Compound; Space group; System; Functional; E(ε) − E(0) [meV atom⁻¹]; Mean in-plane stress σ∥ (positive = tensile) [GPa]
La2TaAsO8; Cm, monoclinic; -3% (001) biaxial strain; DFT-PBE; 7.125; -3.015